Simulation summary

According to r2SCAN+rVV10, CaCN3H3 in P-6 has a magnetic moment of 0.00 Bohr magnetons per atom.
At the optB86b-vdW level, Pd1 Pt1 Te3 in R-3m shows a magnetic moment of 0.00 Bohr magnetons per atom.